First-principles data

At the RPBE//rev-vdW-DF2 level, the reaction CH2C(C)C(C)CH2* → 2 CH2CC* on Al/Ru-terminated RuAl(110) (remark: not checked against measurements) shows a reaction energy with each species adsorbed separately of 0.47 eV.